Relaxed structures from a DFT study of these cases:
- an O vacancy with added N near the interface of amorphous HfO2 on amorphous SiO2 (model 2)
- an O vacancy near the interface of amorphous HfO2 on amorphous SiO2 (model 2)

They can include metastable forms and reference structures, such as a clean host or a free molecule. Learned potentials proposed many of the starting structures, and made any amorphous part.

A periodic cell (Hf40NO149Si35, charge +5), relaxed in r2SCAN:
225
Lattice="11 0 0 0 11 0 0 0 24.807" pbc="T T T"
O 2.703 5.84 0.015
O 7.925 5.775 0.14
Hf 7.804 1.767 0.192
O 2.46 9.93 0.334
Hf 1.51 0.857 0.534
O 7.376 8.26 0.531
O 4.986 9.521 0.525
O 0.939 7.539 0.699
Hf 8.956 9.535 0.733
O 8.912 3.262 0.918
Hf 6.819 4.521 1.199
Hf 10.632 4.269 1.342
Hf 4.645 1.913 1.527
O 0.465 2.33 1.54
O 4.677 3.876 1.499
O 5.556 6.206 1.477
O 8.325 0.225 1.717
Hf 3.526 5.588 1.738
O 6.695 2.277 1.861
Hf 5.491 8.182 1.876
O 3.463 7.781 2.007
Hf 1.645 8.799 1.962
O 0.688 10.779 2.08
O 1.64 4.614 2.158
O 9.995 8.768 2.209
O 2.824 1.296 2.507
O 10.357 5.756 2.753
O 7.591 4.853 2.95
O 5.23 0.616 3.038
O 6.558 9.448 3.078
Hf 7.203 0.456 3.329
Hf 0.646 1.425 3.38
O 1.224 7.513 3.717
Hf 10.059 7.56 3.732
Hf 1.158 5.346 3.923
O 3.258 5.578 3.891
O 2.362 9.796 3.946
O 10.831 3.256 4.125
O 5.383 7.328 4.056
Hf 3.622 0.361 4.228
O 8.19 7.49 4.445
O 10.167 0.814 4.74
O 7.529 2.078 4.672
Hf 7.44 5.598 4.698
O 1.897 1.398 4.98
O 4.26 2.163 5
O 7.853 10.318 5.037
O 5.681 4.59 5.109
Hf 6.478 8.762 5.061
O 10.701 6.178 5.245
O 10.682 9.049 5.225
Hf 4.426 6.184 5.394
O 4.818 10.058 5.366
Hf 9.43 2.636 5.505
Hf 1.68 8.842 5.52
O 1.717 4.58 5.795
Hf 5.958 2.72 5.872
O 8.351 4.355 5.942
Hf 2.648 2.869 6.167
O 6.514 6.797 6.241
O 2.999 7.442 6.176
Hf 9.5 10.47 6.184
O 2.599 10.258 6.865
O 5.817 0.967 6.978
O 8.783 1.249 7.027
Hf 0.187 5.622 7.01
O 4.307 3.317 7.193
O 10.371 3.715 7.235
O 6.279 9.035 7.168
Hf 4.721 10.27 7.5
O 0.894 7.566 7.65
O 8.932 8.902 7.621
O 4.404 5.835 7.664
O 0.023 10.355 7.702
O 1.736 2.142 7.766
O 6.937 3.337 7.766
O 9.303 6.298 7.764
Hf 7.437 7.53 7.925
Hf 8.679 4.452 8.216
Hf 2.893 6.915 8.294
O 1.676 5.13 8.355
Hf 1.674 0.203 8.517
Hf 7.158 1.342 8.519
Hf 5.162 4.192 8.788
O 3.879 8.646 8.848
Hf 10.573 8.641 8.809
O 3.612 0.508 8.984
O 7.087 5.627 9.056
O 6.189 10.715 9.216
Hf 1.21 3.46 9.376
O 5.675 2.372 9.622
O 10.096 4.475 9.743
O 8.623 1.676 9.825
O 7.047 8.183 9.775
O 0.517 1.522 9.857
O 3.266 3.426 9.922
O 1.439 9.456 9.955
O 2.81 6.697 10.379
O 10.639 7.342 10.444
O 9.878 9.922 10.406
O 5.005 5.299 10.514
Hf 4.317 1.327 10.709
Hf 10.013 0.792 10.916
Hf 3.253 8.61 10.86
Hf 6.19 9.69 10.908
Hf 6.548 6.545 11.042
O 7.287 3.313 11.068
N 7.809 4.289 11.184
O 1.258 4.473 11.194
O 4.293 10.312 11.17
Hf 10.604 5.485 11.523
O 5.178 7.966 11.488
Hf 3.336 4.832 11.59
O 6.191 0.775 11.813
O 2.713 1.574 11.838
Hf 0.201 8.88 11.866
O 8.207 7.359 12.03
O 0.479 0.155 12.275
O 9.281 3.992 12.313
O 7.483 9.86 12.588
O 8.695 1.34 12.704
O 4.62 3.707 12.74
O 6.526 5.473 12.746
O 2.14 8.928 12.661
O 0.414 6.973 12.788
Si 7.247 0.493 12.99
Si 1.702 1.032 12.972
O 2.742 5.82 13.224
Si 8.373 8.491 13.162
O 9.825 9.152 13.189
Si 8.711 2.902 13.425
O 7.14 3.106 13.581
Si 5.906 4.23 13.588
O 1.058 2.311 13.713
O 0.33 4.809 13.73
Si 1.328 6.132 13.905
O 2.467 0.099 14.04
Si 2.354 9.507 14.242
O 6.892 0.613 14.508
O 9.724 2.93 14.647
Si 0.287 3.405 14.595
O 7.82 8.073 14.588
O 3.693 8.821 14.776
O 5.773 4.55 15.152
O 1.062 9.192 15.162
O 1.356 6.7 15.4
O 8.161 5.661 15.611
Si 6.094 0.287 15.897
O 4.645 1.018 15.927
Si 8.43 7.257 15.871
O 9.99 7.625 15.915
O 5.889 9.707 15.912
O 0.917 3.795 15.987
Si 0.551 7.952 16.118
Si 4.586 8.78 16.136
Si 6.982 4.716 16.258
O 5.134 7.305 16.426
O 7.594 3.298 16.712
O 6.969 0.823 17.135
O 2.617 2.229 17.066
O 7.637 7.679 17.208
Si 4.103 1.698 17.325
Si 1.454 3.278 17.431
O 3.717 9.292 17.379
O 6.402 5.401 17.592
Si 6.206 6.994 17.617
O 5.245 2.766 17.746
O 0.84 8.2 17.677
Si 6.816 2.326 17.76
O 0.145 2.678 18.176
O 2.086 4.44 18.363
O 4.087 0.621 18.522
Si 3.562 10.127 18.765
O 5.68 7.51 19.006
Si 0.787 9.082 19.066
O 10.464 10.018 19.119
O 2.002 10.129 19.093
O 7.394 2.367 19.248
Si 10.623 3.13 19.65
O 9.64 4.44 19.579
Si 2.163 4.431 19.997
O 4.39 9.517 20.001
O 8.167 10.988 20.168
Si 8.194 1.579 20.4
O 9.764 1.974 20.35
O 0.859 8.185 20.412
Si 5.245 8.216 20.372
Si 9.495 10.091 20.404
O 0.957 3.461 20.516
O 3.599 3.886 20.492
O 1.935 5.897 20.577
O 7.921 6.321 20.609
O 9.089 8.58 20.68
Si 9.16 5.301 20.869
O 6.555 8.58 21.238
Si 0.857 6.841 21.311
O 4.426 7.163 21.267
O 10.409 6.156 21.374
Si 7.933 7.755 21.373
O 6.054 4.158 21.579
O 10.239 10.633 21.744
Si 4.471 3.94 21.839
O 7.56 1.985 21.853
O 8.655 4.333 22.075
Si 7.301 3.519 22.372
O 4.362 2.429 22.494
O 4.007 5.184 22.787
Si 4.441 6.771 22.829
O 1.265 7.027 22.872
O 8.279 7.593 22.964
O 4.019 10.728 23.151
Si 10.242 10.8 23.319
Si 4.384 1.252 23.561
O 5.891 6.78 23.568
O 3.678 8.048 23.554
O 0.396 0.834 23.769
O 8.8 0.287 24.013
O 6.996 3.392 23.98
Si 7.362 7.052 24.171
O 10.369 9.43 24.198
Si 3.8 9.503 24.236
Si 1.242 6.409 24.369
O 5.675 1.232 24.591
O 0.158 5.199 24.554
O 3.278 1.691 24.732

A periodic cell (Hf40NO149Si35, charge +4, net moment 1 μB), relaxed in r2SCAN:
225
Lattice="11 0 0 0 11 0 0 0 24.807" pbc="T T T"
O 7.847 5.723 0.024
Hf 7.753 1.7 0.187
O 2.392 9.859 0.335
Hf 1.45 0.792 0.544
O 7.359 8.214 0.519
O 4.925 9.446 0.494
O 0.868 7.455 0.711
O 8.926 3.139 0.828
Hf 8.939 9.467 0.795
Hf 6.668 4.489 1.045
O 5.43 6.156 1.348
Hf 10.572 4.19 1.365
Hf 4.601 1.855 1.495
O 4.552 3.822 1.462
O 0.425 2.263 1.557
O 8.252 0.161 1.741
Hf 3.409 5.528 1.734
O 6.619 2.291 1.78
Hf 5.404 8.1 1.846
O 3.393 7.717 2.013
Hf 1.546 8.725 1.981
O 0.62 10.704 2.073
O 1.561 4.56 2.167
O 9.971 8.658 2.265
O 2.791 1.209 2.48
O 7.509 4.848 2.726
O 10.281 5.623 2.849
O 5.2 0.567 3.012
O 6.472 9.327 3.084
Hf 7.151 0.306 3.377
Hf 0.577 1.349 3.403
O 1.191 7.397 3.698
Hf 10.028 7.424 3.789
O 3.192 5.457 3.911
O 2.302 9.692 3.93
Hf 1.106 5.19 3.999
O 5.369 7.139 4.027
O 10.825 3.177 4.14
Hf 3.561 0.264 4.175
O 8.143 7.378 4.442
Hf 7.282 5.503 4.495
O 10.094 0.719 4.685
O 7.447 1.879 4.712
O 1.87 1.34 4.954
O 7.818 10.156 5.033
O 5.599 4.399 5.074
Hf 6.432 8.617 5.069
O 4.275 1.866 5.186
O 10.666 8.943 5.209
O 4.772 9.935 5.304
Hf 4.38 6.031 5.42
O 10.789 6.148 5.38
Hf 9.377 2.592 5.512
O 8.367 4.278 5.473
Hf 1.647 8.695 5.496
O 1.688 4.393 5.837
Hf 5.971 2.593 5.941
Hf 2.659 2.722 6.242
O 6.446 6.661 6.193
O 2.982 7.325 6.18
Hf 9.489 10.351 6.154
O 2.523 10.155 6.8
O 8.83 1.099 7.021
Hf 0.138 5.468 7.149
O 5.906 0.749 7.197
O 4.351 3.212 7.237
O 10.149 3.64 7.209
O 6.207 8.915 7.18
Hf 4.587 10.127 7.374
O 8.889 8.743 7.517
O 7.079 3.257 7.653
O 4.404 5.722 7.659
O 0.002 10.198 7.693
O 1.745 2.064 7.836
Hf 7.432 7.298 7.843
O 0.9 7.426 7.75
O 9.34 6.186 7.988
Hf 2.887 6.805 8.326
O 1.77 4.96 8.36
Hf 7.35 1.292 8.525
Hf 1.633 0.079 8.572
Hf 8.781 4.192 8.656
O 3.858 8.579 8.737
Hf 5.229 4.116 8.796
Hf 10.468 8.49 8.767
O 3.621 0.398 8.891
O 7.032 5.48 8.97
Hf 1.395 3.34 9.519
O 5.798 2.247 9.559
O 8.852 2.299 9.568
O 7.033 8.056 9.634
O 10.545 4.484 9.738
O 0.429 1.444 9.809
O 3.463 3.347 10
O 1.532 9.49 9.991
O 7.68 10.968 10.003
O 9.996 9.865 10.314
O 2.804 6.789 10.404
O 5.001 5.343 10.462
O 10.613 7.333 10.522
Hf 9.785 0.796 10.749
Hf 4.389 1.323 10.679
Hf 3.415 8.697 10.776
O 4.787 10.29 10.777
N 7.876 4.452 10.861
Hf 6.628 9.525 10.957
O 7.099 3.634 11.137
Hf 6.52 6.512 11.068
O 1.504 4.4 11.317
Hf 10.857 5.483 11.549
O 5.182 7.945 11.455
O 2.639 1.364 11.646
Hf 3.455 4.93 11.696
Hf 0.256 8.956 11.805
O 7.802 7.988 11.981
O 5.881 1.187 12.117
O 0.271 0.284 12.199
O 9.439 4.179 12.231
O 8.579 1.588 12.546
O 2.235 9.093 12.594
Si 1.585 1.07 12.836
O 0.538 7.082 12.811
O 7.415 10.221 12.819
O 4.66 3.854 12.877
O 6.415 5.768 12.871
Si 7.103 0.861 13.061
O 9.832 9.221 13.125
Si 8.795 3.123 13.29
O 2.867 5.988 13.283
Si 8.307 8.831 13.272
O 1.132 2.455 13.53
O 7.27 3.429 13.601
Si 5.959 4.438 13.664
O 0.461 4.919 13.735
Si 1.436 6.255 13.938
O 2.308 0.221 14.006
Si 2.368 9.626 14.193
O 9.801 3.009 14.527
Si 0.363 3.467 14.509
O 6.963 1.003 14.63
O 7.885 8.2 14.653
O 3.735 9.035 14.772
O 1.102 9.225 15.125
O 5.813 4.641 15.25
O 1.427 6.753 15.46
O 8.202 5.774 15.674
O 5.96 9.908 15.824
Si 6.137 0.494 15.932
O 0.964 3.772 15.937
Si 8.492 7.365 15.919
O 4.654 1.15 16.016
O 10.055 7.703 15.961
Si 0.621 8.02 16.131
Si 4.66 8.982 16.108
Si 7.024 4.83 16.331
O 5.213 7.503 16.392
O 7.633 3.433 16.848
O 6.965 0.946 17.237
O 2.623 2.289 17.163
O 7.698 7.813 17.25
Si 4.123 1.811 17.421
Si 1.431 3.326 17.421
O 3.828 9.474 17.391
O 6.417 5.562 17.629
Si 6.241 7.155 17.611
O 0.921 8.277 17.688
O 5.255 2.895 17.84
Si 6.826 2.449 17.857
O 0.109 2.727 18.146
O 2.019 4.518 18.353
O 4.107 0.748 18.634
Si 3.603 10.238 18.808
O 5.683 7.671 18.986
Si 0.829 9.129 19.09
O 10.496 10.051 19.139
O 2.038 10.179 19.121
O 7.39 2.434 19.351
Si 10.594 3.144 19.631
O 9.58 4.428 19.567
Si 2.128 4.464 19.985
O 4.395 9.611 20.061
O 8.168 10.992 20.139
O 9.785 1.959 20.347
Si 8.215 1.572 20.427
O 0.863 8.211 20.429
Si 5.235 8.29 20.384
Si 9.478 10.071 20.387
O 0.924 3.491 20.496
O 3.56 3.891 20.464
O 1.915 5.917 20.604
O 7.853 6.314 20.609
O 9.04 8.553 20.571
Si 9.101 5.3 20.85
O 4.408 7.192 21.218
O 10.358 6.174 21.305
Si 0.812 6.851 21.312
Si 7.908 7.762 21.35
O 6.543 8.617 21.267
O 6.022 4.069 21.546
Si 4.434 3.903 21.814
O 10.169 10.547 21.777
O 7.605 1.94 21.9
O 8.611 4.329 22.06
Si 7.279 3.48 22.363
O 4.274 2.397 22.472
O 4.012 5.179 22.747
Si 4.419 6.771 22.775
O 1.16 6.994 22.888
O 8.287 7.611 22.932
O 3.926 10.677 23.135
Si 10.181 10.723 23.354
Si 4.298 1.206 23.535
O 5.877 6.83 23.483
O 3.604 7.996 23.523
O 0.324 0.778 23.78
O 8.734 0.177 24.042
O 6.929 3.342 23.953
Si 7.343 7.052 24.117
Si 3.721 9.448 24.223
O 10.347 9.368 24.249
Si 1.157 6.338 24.371
O 5.6 1.176 24.545
O 0.069 5.135 24.568
O 3.202 1.64 24.711
O 2.617 5.754 24.795

A periodic cell (Hf40NO149Si35, charge +5), relaxed in r2SCAN:
225
Lattice="11 0 0 0 11 0 0 0 24.807" pbc="T T T"
O 7.885 5.744 0.069
Hf 7.757 1.703 0.164
O 2.407 9.87 0.318
Hf 1.46 0.802 0.521
O 7.353 8.224 0.527
O 4.938 9.468 0.491
O 0.879 7.465 0.703
O 8.909 3.164 0.834
Hf 8.95 9.476 0.754
Hf 6.716 4.49 1.071
Hf 10.579 4.2 1.336
O 5.47 6.16 1.379
Hf 4.611 1.858 1.487
O 0.426 2.273 1.541
O 4.596 3.823 1.467
O 8.273 0.157 1.717
Hf 3.445 5.534 1.72
O 6.644 2.235 1.804
Hf 5.431 8.12 1.832
O 3.416 7.728 2.003
Hf 1.576 8.738 1.953
O 0.638 10.718 2.064
O 1.581 4.561 2.151
O 9.971 8.68 2.241
O 2.788 1.236 2.484
O 7.529 4.802 2.788
O 10.297 5.645 2.814
O 5.188 0.562 3.006
O 6.479 9.351 3.084
Hf 7.151 0.345 3.333
Hf 0.595 1.361 3.376
O 1.199 7.419 3.69
Hf 10.034 7.444 3.752
O 3.205 5.488 3.894
O 2.309 9.711 3.922
Hf 1.12 5.212 3.961
O 5.399 7.149 4.038
O 10.813 3.194 4.122
Hf 3.564 0.283 4.173
O 8.158 7.39 4.445
Hf 7.303 5.517 4.531
O 10.117 0.736 4.701
O 7.457 1.897 4.706
O 1.873 1.359 4.952
O 7.828 10.19 5.026
O 5.595 4.423 5.084
Hf 6.451 8.647 5.059
O 4.286 1.896 5.178
O 10.666 8.956 5.214
O 10.782 6.151 5.336
O 4.765 9.942 5.309
Hf 4.385 6.057 5.402
Hf 9.388 2.604 5.486
Hf 1.65 8.701 5.469
O 8.309 4.267 5.597
O 1.705 4.419 5.816
Hf 5.98 2.626 5.927
Hf 9.495 10.373 6.143
Hf 2.655 2.735 6.233
O 6.462 6.678 6.22
O 2.986 7.333 6.185
O 2.514 10.16 6.807
O 8.827 1.137 7.051
Hf 0.167 5.49 7.093
O 5.893 0.761 7.202
O 4.341 3.207 7.246
O 10.205 3.638 7.185
O 6.226 8.948 7.17
Hf 4.582 10.123 7.369
O 8.905 8.76 7.546
O 7.027 3.283 7.704
O 4.423 5.726 7.68
O 0.9 7.426 7.737
O 10.995 10.229 7.699
O 1.744 2.066 7.837
Hf 7.442 7.346 7.849
O 9.332 6.172 7.892
Hf 2.891 6.806 8.317
O 1.757 4.963 8.358
Hf 7.322 1.283 8.508
Hf 8.785 4.254 8.53
Hf 1.635 0.086 8.557
O 3.852 8.575 8.74
Hf 5.201 4.108 8.799
Hf 10.506 8.519 8.775
O 3.623 0.396 8.896
O 7.124 5.515 9.109
Hf 1.357 3.349 9.499
O 5.786 2.232 9.588
O 8.791 2.359 9.638
O 6.961 8.11 9.614
O 10.463 4.498 9.734
O 0.377 1.451 9.799
O 3.433 3.348 9.995
O 1.504 9.466 9.971
O 7.672 10.982 10.007
O 9.981 9.853 10.341
O 2.816 6.759 10.401
O 5.012 5.307 10.485
O 10.6 7.317 10.512
Hf 4.361 1.295 10.679
Hf 9.798 0.762 10.794
N 7.9 3.802 10.764
Hf 3.394 8.677 10.782
O 4.747 10.27 10.795
Hf 6.502 6.546 11.026
Hf 6.606 9.553 10.97
O 6.979 3.403 11.236
O 1.453 4.4 11.298
Hf 10.801 5.458 11.549
O 5.157 7.925 11.483
O 2.613 1.368 11.632
Hf 3.422 4.925 11.682
Hf 0.237 8.922 11.824
O 7.801 7.999 11.938
O 5.873 1.137 12.125
O 0.268 0.275 12.211
O 9.393 4.061 12.201
O 8.567 1.522 12.581
O 2.221 9.066 12.59
Si 1.586 1.063 12.844
O 6.657 5.655 12.754
O 0.492 7.056 12.807
O 7.382 10.183 12.849
O 4.698 3.928 12.869
Si 7.076 0.815 13.103
O 9.811 9.213 13.129
Si 8.795 3.047 13.338
O 2.812 5.956 13.273
Si 8.29 8.797 13.267
O 1.137 2.448 13.535
O 7.26 3.342 13.627
Si 6.026 4.454 13.644
O 0.399 4.899 13.727
Si 1.388 6.232 13.941
O 2.332 0.204 13.986
Si 2.378 9.61 14.192
Si 0.365 3.451 14.523
O 9.81 2.966 14.56
O 7.861 8.126 14.623
O 6.948 0.966 14.665
O 3.74 9.014 14.772
O 1.106 9.224 15.116
O 5.875 4.735 15.21
O 1.389 6.744 15.453
O 8.27 5.753 15.716
O 0.995 3.782 15.927
Si 8.498 7.359 15.924
O 10.044 7.756 15.947
O 5.95 9.883 15.858
Si 6.117 0.469 15.973
O 4.636 1.13 16.034
Si 0.613 8.03 16.133
Si 4.645 8.961 16.128
Si 7.055 4.839 16.342
O 5.193 7.482 16.414
O 7.606 3.412 16.834
O 2.6 2.264 17.187
O 7.689 7.819 17.236
O 6.944 0.937 17.271
Si 4.105 1.798 17.438
Si 1.431 3.334 17.427
O 3.799 9.461 17.397
O 6.435 5.561 17.638
Si 6.242 7.153 17.621
O 0.918 8.281 17.685
O 5.23 2.895 17.84
Si 6.801 2.449 17.87
O 0.086 2.77 18.133
O 2.034 4.526 18.344
O 4.112 0.732 18.648
Si 3.584 10.229 18.817
O 5.709 7.685 18.998
Si 0.814 9.14 19.085
O 10.473 10.052 19.12
O 2.017 10.198 19.117
O 7.369 2.457 19.362
Si 10.583 3.175 19.627
O 9.568 4.46 19.578
Si 2.131 4.48 19.977
O 8.161 0.017 20.148
O 4.36 9.585 20.072
O 9.775 1.988 20.339
Si 8.207 1.597 20.433
O 0.853 8.227 20.426
Si 5.235 8.288 20.395
Si 9.472 10.095 20.38
O 0.92 3.512 20.484
O 3.559 3.902 20.461
O 1.915 5.935 20.589
O 7.851 6.341 20.632
O 9.033 8.582 20.6
Si 9.101 5.327 20.867
O 4.431 7.167 21.221
O 10.363 6.192 21.326
Si 0.817 6.867 21.307
O 6.53 8.635 21.294
Si 7.901 7.788 21.371
O 6.022 4.088 21.552
Si 4.434 3.911 21.809
O 10.191 10.585 21.753
O 7.61 1.966 21.915
O 8.609 4.359 22.08
Si 7.277 3.507 22.373
O 4.283 2.401 22.46
O 4.004 5.173 22.755
Si 4.434 6.758 22.78
O 1.189 7.011 22.88
O 8.287 7.632 22.956
O 3.946 10.686 23.123
Si 10.202 10.75 23.328
Si 4.314 1.215 23.522
O 5.889 6.79 23.504
O 3.637 8.001 23.522
O 0.336 0.814 23.762
O 8.749 0.191 24.022
O 6.928 3.368 23.968
Si 7.351 7.05 24.134
O 10.379 9.397 24.226
Si 3.743 9.457 24.209
Si 1.178 6.351 24.358
O 5.616 1.191 24.535
O 0.094 5.142 24.548
O 3.219 1.643 24.706
O 2.639 5.774 24.796

A periodic cell (Hf40NO149Si35, charge +3), relaxed in r2SCAN:
225
Lattice="11 0 0 0 11 0 0 0 24.807" pbc="T T T"
Hf 7.756 1.689 0.217
O 2.383 9.851 0.361
O 7.372 8.205 0.513
O 4.921 9.431 0.508
Hf 1.443 0.78 0.572
O 0.874 7.442 0.724
O 8.925 3.13 0.844
Hf 8.939 9.453 0.844
Hf 6.649 4.483 1.045
O 5.413 6.152 1.326
Hf 10.572 4.178 1.403
Hf 4.593 1.846 1.515
O 4.542 3.815 1.474
O 0.419 2.251 1.573
Hf 3.396 5.522 1.743
O 8.258 0.163 1.767
O 6.611 2.293 1.792
Hf 5.391 8.083 1.87
O 3.381 7.708 2.019
Hf 1.523 8.709 2.017
O 0.604 10.692 2.089
O 1.557 4.554 2.183
O 9.99 8.629 2.291
O 2.788 1.19 2.487
O 7.493 4.876 2.708
O 10.278 5.606 2.881
O 5.196 0.566 3.031
O 6.484 9.325 3.076
Hf 7.147 0.301 3.401
Hf 0.567 1.341 3.432
O 1.193 7.382 3.712
Hf 10.031 7.402 3.834
O 3.199 5.452 3.908
Hf 1.115 5.188 4.028
O 5.35 7.157 4.002
O 2.277 9.684 3.958
O 10.824 3.167 4.145
Hf 3.55 0.247 4.196
O 8.135 7.38 4.433
Hf 7.28 5.503 4.495
O 10.086 0.715 4.695
O 7.453 1.875 4.727
O 1.869 1.344 4.964
O 7.807 10.156 5.043
O 5.606 4.391 5.079
Hf 6.42 8.617 5.076
O 4.273 1.834 5.215
O 10.653 8.927 5.216
O 4.776 9.936 5.307
O 8.411 4.303 5.429
Hf 4.386 6.035 5.426
O 10.817 6.144 5.423
Hf 9.378 2.595 5.535
Hf 1.634 8.697 5.55
O 1.716 4.384 5.839
Hf 5.972 2.58 5.956
O 6.425 6.689 6.151
O 2.998 7.337 6.178
Hf 9.482 10.341 6.174
Hf 2.678 2.72 6.262
O 2.532 10.16 6.797
O 8.87 1.075 7.06
O 5.914 0.732 7.224
O 10.169 3.649 7.179
Hf 0.163 5.454 7.21
O 6.179 8.904 7.193
O 4.377 3.214 7.256
Hf 4.578 10.135 7.394
O 8.83 8.779 7.507
O 7.152 3.163 7.581
O 4.42 5.732 7.629
O 0.029 10.134 7.669
O 1.744 2.064 7.835
O 0.942 7.437 7.754
Hf 7.394 7.295 7.857
O 9.393 6.29 8.029
O 1.854 4.955 8.341
Hf 2.92 6.815 8.337
Hf 7.358 1.283 8.542
Hf 1.617 0.068 8.593
Hf 8.769 4.168 8.653
O 7.03 5.393 8.66
Hf 10.415 8.418 8.722
Hf 5.255 4.143 8.811
O 3.866 8.595 8.751
O 3.604 0.437 8.873
Hf 1.425 3.334 9.51
O 5.846 2.29 9.585
O 8.828 2.341 9.611
O 10.659 4.502 9.609
O 6.988 7.964 9.676
O 0.416 1.446 9.784
O 3.503 3.374 10.012
O 1.586 9.558 10.046
O 7.715 10.962 10.031
O 10.023 9.855 10.264
O 4.99 5.469 10.402
O 2.782 6.834 10.415
N 8.072 5.104 10.545
O 10.636 7.345 10.488
Hf 9.778 0.788 10.737
Hf 4.402 1.356 10.667
O 4.834 10.321 10.694
Hf 3.444 8.724 10.8
Hf 6.637 9.479 10.941
O 7.163 4.405 11.042
O 1.52 4.41 11.302
Hf 6.518 6.475 11.339
Hf 10.845 5.47 11.47
O 2.642 1.38 11.645
O 5.177 8.022 11.561
Hf 3.461 4.971 11.658
Hf 0.261 8.95 11.761
O 7.822 7.999 12.036
O 5.84 1.203 12.134
O 9.562 4.073 12.095
O 0.259 0.315 12.178
O 8.551 1.573 12.503
O 2.215 9.084 12.61
Si 1.571 1.089 12.826
O 4.651 3.857 12.83
O 0.505 7.073 12.778
O 7.395 10.232 12.833
Si 7.087 0.872 13.036
O 9.85 9.273 13.107
Si 8.791 3.139 13.151
O 6.193 5.92 13.165
O 2.846 5.987 13.263
Si 8.33 8.88 13.294
O 7.276 3.533 13.409
O 1.112 2.457 13.548
Si 5.913 4.417 13.686
O 0.437 4.921 13.731
Si 1.409 6.25 13.902
O 2.272 0.224 14.002
Si 2.334 9.631 14.195
O 9.73 3.032 14.456
Si 0.297 3.471 14.489
O 6.955 1.079 14.607
O 7.933 8.245 14.684
O 3.71 9.057 14.774
O 1.081 9.227 15.151
O 5.831 4.405 15.292
O 1.423 6.75 15.429
O 8.149 5.768 15.658
O 5.964 9.934 15.762
Si 6.142 0.521 15.897
O 0.852 3.751 15.95
Si 8.482 7.35 15.93
O 4.655 1.162 16.01
O 10.053 7.648 16.009
Si 0.619 7.996 16.132
Si 4.67 9.008 16.076
Si 7.022 4.779 16.342
O 5.213 7.523 16.357
O 7.695 3.44 16.937
O 2.643 2.35 17.104
O 6.973 0.94 17.214
O 7.679 7.785 17.263
Si 4.124 1.836 17.404
Si 1.4 3.316 17.406
O 3.872 9.504 17.38
O 6.36 5.543 17.594
Si 6.209 7.137 17.587
O 0.937 8.245 17.692
O 5.28 2.883 17.85
Si 6.847 2.425 17.876
O 0.132 2.651 18.173
O 1.972 4.503 18.363
O 4.049 0.785 18.626
Si 3.623 10.251 18.797
O 5.625 7.622 18.966
Si 0.849 9.088 19.097
O 2.068 10.125 19.138
O 10.526 10.027 19.162
O 7.387 2.369 19.377
Si 10.608 3.086 19.648
O 9.595 4.371 19.569
Si 2.121 4.431 19.991
O 4.463 9.651 20.032
O 8.184 10.941 20.158
O 9.792 1.91 20.372
O 0.87 8.168 20.435
Si 5.236 8.289 20.362
Si 9.499 10.024 20.404
Si 8.221 1.519 20.451
O 0.932 3.445 20.517
O 3.563 3.87 20.461
O 1.916 5.876 20.628
O 7.863 6.266 20.589
O 9.064 8.501 20.553
Si 9.107 5.25 20.844
O 4.373 7.241 21.223
O 6.567 8.578 21.218
O 10.36 6.128 21.301
Si 0.809 6.814 21.325
Si 7.922 7.715 21.326
O 6.024 4.034 21.549
Si 4.434 3.893 21.817
O 10.168 10.491 21.806
O 7.603 1.897 21.916
O 8.613 4.283 22.053
Si 7.278 3.441 22.37
O 4.261 2.394 22.491
O 4.024 5.19 22.726
Si 4.405 6.79 22.774
O 1.14 6.967 22.901
O 8.288 7.579 22.91
O 3.913 10.671 23.156
Si 10.172 10.691 23.384
O 5.868 6.868 23.462
O 3.576 7.992 23.541
Si 4.286 1.201 23.557
O 0.322 0.741 23.798
O 6.929 3.315 23.957
O 8.73 0.163 24.062
Si 7.337 7.052 24.106
Si 3.707 9.441 24.25
O 10.326 9.337 24.28
Si 1.147 6.319 24.391
O 5.588 1.167 24.563
O 0.052 5.124 24.598
O 3.191 1.638 24.727
O 2.607 5.725 24.793
O 7.814 5.705 24.799
